DFT results

NbPtGe (P-6m2), (11-20) facet, 8.6-Å-thick slab by MS-PBEl (remark: doubtful: it includes the strain energy of another functional's geometry) => specific surface energy 1.64 J/m2
RuRh3 (P6_3/mmc), (0001) facet, 8.6-Å-thick slab by r²SCAN => specific surface energy 2.33 J/m2